DFT results

HfCl4 adsorbed on β-Si₃N₄(0001) functionalized with Si-H (6.0 nm⁻²) and NH (6.0 nm⁻²) (1.50 nm² cell, gas at 10 Pa) was studied in transition-state theory on ωB97M-V//r2SCAN+rVV10 (remark: not checked against measurements), where its log10 of the equilibrium fractional coverage by the intact molecule at 250 °C, ignoring reactions equals -6.1.
a shorted capacitor of wurtzite Al0.75Sc0.25N (0001) between Mo(110) electrodes (8 cation planes thick, ordered alloy with zigzag chains of the rarer cation, bcc Mo strained to fit the film, abrupt single-domain model) was studied in r2SCAN+rVV10 (remark: not checked against measurements; the electrode is strained by up to 6.3%), where its polarisation along the film normal at mid-thickness as a proportion of its bulk value equals 103 %.
the elementary step cyclo[C(CH(CH₃)₂)CHCHC(CH₃)(O)CHCH]* + O* -> cyclo[C(CH(CH₃)₂)CHCC(CH₃)(O)CHCH]* + OH* on the Ru(101̄5) surface was studied in RPBE//rev-vdW-DF2 (remark: a much lower path may exist), where its energy barrier measured from the isolated adsorbed reactants equals 2.09 eV.
A substitutional cobalt atom in Si (in its lowest form at each charge) was studied in HSE06 hybrid DFT, where its CTL (0/-1) referenced to the valence band edge, cell volume changed hydrostatically by -1.5% equals 0.568 eV, its CTL (0/-1) referenced to the valence band edge, cell volume changed hydrostatically by +1.5% equals 0.556 eV, its (0/-1) transition level above the valence band maximum under -2% biaxial (001) in-plane strain, for the lowest-energy orientation equals 0.611 eV, its (0/-1) transition level above the valence band maximum under +2% biaxial (001) in-plane strain, for the lowest-energy orientation equals 0.322 eV, its (0/-1) charge transition level above the VBM at -1% strain under uniaxial stress along [110], most favorable defect orientation equals 0.479 eV and its (0/-1) charge transition level above the VBM at +1% strain under uniaxial stress along [110], most favorable defect orientation equals 0.519 eV.
the aqueous conversion of [In(C6H4O2)2(H2O)2]⁻ (octahedral, singlet, ligand bound by 4 phenolic O) to [In(C6H4O2)(C6H5O2)(OH)(H2O)2]⁻ (octahedral, singlet, ligand bound by 3 phenolic O, protonated at phenolic O) (balanced by liquid water; ligand, in any protonation state: catecholate) was studied in r2SCAN-D4/SMD//B3LYP-D4 with no outer waters (remark: not checked against measurements), where its standard free energy change ΔG° at 25 °C equals 22.2 kJ mol⁻¹.
non-polar orthorhombic (Pbcn) HfO2 with Zr on 75% of the cation sites, with the dopants filling adjacent cation planes in turn, normal to the polar phase's a axis (stress-free, Zr24Hf8O64 cell) was studied in r2SCAN+rVV10 (remark: not checked against measurements), where its relative energy with respect to the ferroelectric Pca2_1 phase equals 99.8 meV per formula unit.
Within r2SCAN+rVV10, the etch step (*Ge)3GeF + HF(g) → (*Ge)2GeF2 + *GeH (HF breaking the Ge-Ge back bond) on (111)-oriented germanium in which every top surface atom carries one F atom (1.25 nm² cell) (remark: not checked against measurements; a structure isn't fully relaxed) is found to have an adsorption energy E_ads before reaction (negative = exothermic) of -0.41 eV and a reaction energy from separated reactants to product of 0.46 eV.
Si-terminated MnP-type IrSi(100) with a flat, clean surface (cut with its top layer 0.76 Å above the next (Si) layer, primitive surface cell) was studied in r2SCAN meta-GGA (remark: not checked against measurements), where its R_inter (fraction of electrons reflected into another band) equals 0.34.
An O atom (bonded to 3 Ga at 1.84 to 2.07 Å) in amorphous InGaO_x (In/Ga = 1/5) (defect-free, quenched sample 1) was studied in LAK on r2SCAN geometries (remark: such values missed their lab check; a learned potential made the glass), where its ¹⁷O QCC (C_Q) equals -3.61 MHz.
Within r2SCAN on r2SCAN+rVV10 geometries, 2H-stacked WS₂ (P63/mmc) in which chlorine substitutes for 1% of the sulfur atoms (impurity density 3.7×10²⁰ cm⁻³) (bulk layered crystal, periodic array of neutral dopants, at the undoped r2SCAN+rVV10 lattice, no spin-orbit coupling) (remark: not checked against measurements; its carriers are neither clearly free nor bound) is found to have a valence-band shift ΔEv relative to the undoped crystal, aligned at the host cores of -0.016 eV, a Bloch character retained by the valence band edge of 99 % and a chlorine character of the valence band edge of 0.1 %.
Within HSE06 on r2SCAN+rVV10 geometries, HfO₂:Si (Pca2₁, Si on 6.25% of cation sites) (clamped to the polar phase's (001) plane at -1% biaxial strain, in its own lowest orientation, one quasi-random Hf30Si2O64 cell) (remark: not checked against measurements) is found to have a highest occupied level relative to that of the polar Pca2_1 film, aligned at the anions of 0.00 eV and a CBM position referenced to the CBM of the polar Pca21 film, using anion alignment of 0.00 eV.
gaseous OsOF3 (name: trifluorooxoosmium) was studied in ωB97M-V without VV10//ωB97X-D3(BJ) (remark: not checked against measurements), where its mean static electronic polarisability equals 6.39 Å^3.
LiPt₂ (Fd3̄m, cubic) (r2SCAN structure) was studied in HSE06 + Boltzmann transport with a constant mean free path (remark: the same calculation in r2SCAN missed its lab check), where its single-band carrier concentration at 295 K from the absolute value of the mean RH equals 3.51 ×10²² cm⁻³ and its μH(295 K) per nm of mean free path equals 1.41 cm²/Vs.
An O vacancy (charge +1; the missing O was bonded to 3 Ga; nearest metals Ga at 1.9 Å, Ga at 2.3 Å, Zn at 2.8 Å, Ga at 3.0 Å and Zn at 3.4 Å) in amorphous GaZnO_x (Ga/Zn = 1/1) was studied in HSE06 hybrid DFT (remark: not checked against measurements; a learned potential made the glass), where its Eq − ½(E_(q−1) + E_(q+1)) (> 0: charge state q never stable) equals 1.29 eV.
the bond scission of adsorbed PF₂ that gives PF* and F* on molybdenum (110) was studied in r2SCAN+rVV10//rev-vdW-DF2 (remark: the same calculation in rev-vdW-DF2 missed its lab check), where its activation barrier relative to the adsorbed reactant equals 0.05 eV.
the gas-phase dissociative electron attachment e⁻ + SiH2(SiMe3) → SiH2 + SiMe3⁻ was studied in B2GP-PLYP-D3(BJ)//ωB97X-D3(BJ) (remark: not checked against measurements), where its thermochemical threshold at 0 K equals 1.82 eV.